Computed values

A Ga atom (bonded to 5 O; 3.92 Å from the defect) at interstitial H (charge -1; as H on metal; nearest metals Zn at 1.7 Å, Zn at 1.8 Å, In at 3.1 Å, In at 3.4 Å and Zn at 3.7 Å) in a-InGaZnO4 (low density, 5.24 g/cc) was studied in HSE06 on r2SCAN geometries (remark: such values missed their lab check; a learned potential made the glass; the structure isn't a minimum in HSE06; usually not the lowest form at this charge; includes a lasting rearrangement of the glass), where its quadrupole coupling C_Q of ⁷¹Ga equals -15.1 MHz.
Within RPBE//rev-vdW-DF2, Si(CH3)3(OC(CH3)(CHC(CH3)(O)))* → Si(CH3)2(OC(CH3)(CHC(CH3)(O)))* + CH3* on the Mo(110) surface (remark: not checked against measurements) is found to have a reaction energy (each species adsorbed separately) of -0.48 eV.
MoO2Br2 adsorbed on a full inhibitor layer of acetic acid (bound by AcOH + OH* → C2H3O2* + H2O; 3.4 per nm²), less one molecule per cell, on amorphous SiO2 with 4.1 OH per nm² (1.45 nm² cell, gas at 10 Pa) was studied in transition-state theory on ωB97M-V//r2SCAN+rVV10 (remark: not checked against measurements; one patch of a glass that a learned potential made; the slab has a lower form; with estimated vibrations), where its log10 of the equilibrium fractional coverage by the intact molecule, ignoring reactions (400 °C) equals -7.0.
the aqueous cleavage of the Ge-Si bond of Ge(OSiH3)2(SiH3)-SiH3 (a cluster model of SiGe under its native oxide) by HF (with 3 extra explicit water molecules and 1 M etchant, via an associative route) was studied in ωB97M-V/SMD//B3LYP-D4 (remark: this method missed its lab check), where its electronic energy of the reactant complex relative to the separated reactants equals -28.6 kJ/mol, its electronic energy of the first transition state relative to the separated reactants (Ge-F forms and 2 H transfers) equals -11.8 kJ/mol, its electronic energy of the intermediate relative to the separated reactants (adduct) equals -16.4 kJ/mol, its electronic energy of the second transition state relative to the separated reactants (Ge-Si breaks and H transfer) equals 99.1 kJ/mol and its electronic energy of the product complex relative to the separated reactants equals -58.9 kJ/mol.
B_Si-H_i in tetragonal HfSiO4 (space group I41/amd) (most stable configuration of each charge state) was studied in DD-r2SCAN (remark: the pair may not be bound; not checked against measurements), where its transition level above valence band (0/-2) equals 6.64 eV, its pressure coefficient of the transition level's height above the valence band (0/-2) equals 17 meV/GPa and its pressure coefficient of the transition level's depth below the conduction band (0/-2) equals 7 meV/GPa.
anatase TiO2:Ga,Mo (2 Ga and 1 Mo at Ti sites, 8-formula-unit cell) (stress-free Cm phase, most stable arrangement tested, ideal anatase frame with a ≤ b) was studied in LDA (remark: the same calculation in PBEsol on the r2SCAN+rVV10 structure missed its lab check), where its optical permittivity along a equals 6.23, its optical permittivity along b equals 6.16 and its optical permittivity along c equals 5.92.
The ligand transfer F* + SiCl3(CH3) → Cl* + SiFCl2(CH3), which hands Cl to the added Al atom (originally bonded to 5 F) on α-AlF3(01-12) with an added AlF3 monomer (1.92 nm² slab cell) was studied in transition-state theory on rev-vdW-DF2//r2SCAN+rVV10 (remark: r2SCAN+rVV10 missed its lab check on barriers; a lower path may exist; the barrier may be largely the molecule's release from another site), where its log10 of the rate of crossing the barrier in s⁻¹ (from the gas at 1 Torr, per free site, 150 °C) equals -10.7, its log10 of the rate of crossing the barrier in s⁻¹ (from the gas at 1 Torr, per free site, 250 °C) equals -8.6, its log10 of the rate of crossing the barrier in s⁻¹ (from the gas at 1 Torr, per free site, 350 °C) equals -7.2, its log10 of the rate constant of crossing the barrier in s⁻¹ (from the adsorbed state, 150 °C) equals -5.5, its log10 of the rate constant of crossing the barrier in s⁻¹ (from the adsorbed state, 250 °C) equals -2.1 and its log10 of the rate constant of crossing the barrier in s⁻¹ (from the adsorbed state, 350 °C) equals 0.2.
One Ar atom in methyl-terminated OSG (SiCOH) with Me/Si ≈ 0.67 (Si27C18O45H54 cell) (at the saddle point of the hop through one cell's limiting aperture, centered 1.71 Å from the closest atom of the undeformed glass, nearest contact Ar–H 2.58 Å) was studied in r2SCAN+rVV10 (remark: the glass is a bond-switching model), where its Bader charge of Ar equals 0.00 e, its largest displacement of an atom of the glass equals 1.53 Å and its strain energy of the glass equals 0.17 eV.
Within r2SCAN-D4//PBE0-D3(BJ), the gas-phase reaction Lu(NMe2)3 → LuH(NMe2)2 + MeN=CH2 (remark: not checked against measurements) is found to have a reaction enthalpy at 298 K of 188.1 kJ/mol.
CH3C(CH)CH* → CH3CCH* + CH* on Al/Rh-terminated RhAl(110) was studied in harmonic transition-state theory on r2SCAN+rVV10//rev-vdW-DF2 (remark: the same calculation in rev-vdW-DF2 missed its lab check on barriers; the saddle has no imaginary mode on a rigid slab; the barrier may be too low, as DFT didn't follow the whole path), where its log10 of the forward rate constant in s⁻¹ (200 °C) equals 0.1, its log10 of the forward rate constant in s⁻¹ (300 °C) equals 2.4, its log10 of the forward rate constant in s⁻¹ (400 °C) equals 4.0 and its log10 of the backward rate constant in s⁻¹ (300 °C, per site at unit coverages) equals 1.6.
The point defect Ti_Si in orthorhombic TiSi2 (space group Cmcm) (Wyckoff 4c site of Si, shortest interatomic distance 2.38 Å (to Si)) was studied in PBEsol + dilute-defect thermodynamics (remark: not checked against measurements), where its effective formation energy at low temperature (stoichiometric crystal) equals 2.25 eV.
Within transition-state theory on r2SCAN+rVV10, the reaction O-H* + MoO2Cl2 → O-MoO2Cl* + HCl at a full inhibitor layer of (dimethylamino)trimethylsilane (bound by SiMe3(NMe2) + H* → SiC3H9* + C2H7N; 2.5 per nm²), less one molecule per cell, on amorphous HfO2 surface with an OH density of 6.7 nm⁻² (A = 1.19 nm², P = 10 Pa) (remark: not checked against measurements; one patch of a glass that a learned potential made; with estimated vibrations) is found to have a log10 of the rate constant of desorption of the gaseous product in s⁻¹ (400 °C) of 13.1 and a log10 of the reaction probability per collision (400 °C) of -0.1.